Simulation summary

[DFT-r2SCAN] FeNiIr6 (P4/mmm): magnetisation = 0.24 T, spin polarisation at Fermi level = -22 %
[r2SCAN+U] Sr₂La₆Cu₃IrO₁₆ (C2/m): magnetisation = 0.060 T
[DFT-r2SCAN] EuMgRh (P6̄2m): magnetisation = 1.24 T, spin polarisation at Fermi level = 51 %
[r2SCAN+U] Mn(SO₄)F (P1̄): magnetisation = 0.54 T
[r2SCAN+U+rVV10] CsCuMn₂Cl₈ (P3̄): magnetisation = 0.31 T
[r2SCAN+U] NaMnF4 (P21/c): magnetisation = 0.60 T
[DFT-r2SCAN] Y₂CoIrAl (Imm2): magnetisation = 0.12 T, spin polarisation at Fermi level = 13 %
[r2SCAN+U] Fe₃V₅O₁₆ (P2): magnetisation = 0.15 T